DFT results

Calculations on a neutral Si monovacancy (site 1 of 2) in kyanite (Al2SiO5) (32-atom cell) with GGA-PBEsol yield a net magnetic moment of the simulation cell (spin only) of 4 μ_B and a largest on-site spin moment of 0.731 μ_B.